Calculations on ordered Ga0.5Al0.5As0.5Sb0.5 (Pmm2) (-2.4% (001) biaxial strain) with SG4 yield an E_strain of 9.222 meV per atom and an average in-plane stress (tensile positive) of -2.428 GPa. Calculations on AlZn3 (R-3m) (+3% (0001) biaxial strain) with PBEsol (remark: doubtful: the k-mesh, or the interpolation on it, may be too coarse) yield an E_strain of 7.515 meV per atom and an average in-plane stress (tensile positive) of 1.480 GPa. Calculations on Cd2ZnSeTe2 (I-4m2) (sheared by +2.4% between the [001] and [100] axes) with r2SCAN+D3(BJ)-ATM yield an E_strain of 1.308 meV per atom and a shearing stress (τ) of 0.574 GPa. With r2SCAN, we obtain for CsPbBr3 (Cmcm) (+1.2% biaxial strain in the (010) plane) an E_strain of 0.731 meV per atom and an average in-plane stress (tensile positive) of 0.254 GPa. With r2SCAN, we obtain for AgCuAl2O4 (P-6m2) (-3.6% (0001) biaxial strain) an E_strain of 35.76 meV per atom and an average in-plane stress (tensile positive) of -16.44 GPa. With PET-OMat-S (machine-learned potential), we obtain for RbPtO6I (P312) (+1.6% (11-20) biaxial strain) an E_strain of 2.387 meV per atom and an average in-plane stress (tensile positive) of 1.361 GPa. Calculations on SrCuSeF (P4/nmm) (-1% uniaxial strain along [110]) with PET-OMAD-S (machine-learned potential) yield an E_strain of 0.377 meV per atom and a stress along the uniaxial loading direction (positive for tension) of -0.685 GPa. With r2SCAN, we obtain for SrMg2P2 (P-3m1) (+2.4% uniaxial strain along [0001]) an E_strain of 4.000 meV per atom and a stress along the uniaxial loading direction (positive for tension) of 2.345 GPa.